DFT results

[PET-OMat-S (machine-learned potential)] CdHg4ZnTe6 (Cm, no. 8): energy of formation = -0.3 eV per atom
[DFT-PBE] CrFeBP (Pmn21): energy of formation = -0.2 eV per atom
[SevenNet-0+D3(BJ) (machine-learned potential)] ordered In0.25Ga0.75Te (P3m1, no. 156): energy of formation = -0.3 eV per atom
[optB88-vdW] GeSSe (P21/m, no. 11): energy of formation = -0.2 eV per atom
[PBE+D3] ordered Mg0.5Zn0.5Te (P3m1, no. 156): energy of formation = -0.6 eV per atom
[revTPSS] LaBiFe2O6 (R3, no. 146), ferromagnetically ordered (remark: doubtful: it includes the strain energy of another functional's geometry): energy of formation = -1.8 eV per atom
[DFT-PBEsol] Ga7N2P3As2 (Imm2): energy of formation = -0.2 eV per atom
[SevenNet-l3i5 (machine-learned potential)] Lu3In2As5 (C2/m, no. 12): energy of formation = -0.8 eV per atom
[DFT (LDA)] L12 TiAl3 (Pm-3m, no. 221): energy of formation = -0.4 eV per atom [experimental value: TiAl3 (DO22, I4/mmm): formation enthalpy -146.4 kJ/mol, or -0.3793 eV/atom (298 K)]
[rev-vdW-DF2] NiPdGeSi (Pm) (remark: doubtful: it includes the strain energy of another functional's geometry): energy of formation = -0.4 eV per atom
[DFT-PBE] KAlHf2O6 (P4/mmm): energy of formation = -2.4 eV per atom
[DFT-PBE] ZrNbHf2Si4 (Pmmm, no. 47) (remark: doubtful: it includes the strain energy of another functional's geometry): energy of formation = -0.4 eV per atom